Simulation summary

Crystal, Symmetry, Method, Remark, Excess enthalpy over a mechanical mixture of P63/m Bi₂Si₃S₉ and P63/m Sb₂Si₃S₉ [meV per atom]
BiSbSi₃S₉, No. 173, LAK, doubtful: it includes the strain energy of another functional's geometry, 1.798
Bi₃SbSi₆S₁₈, No. 143, r2SCAN, doubtful: the cell and its end members may not have kept one structure, 1.146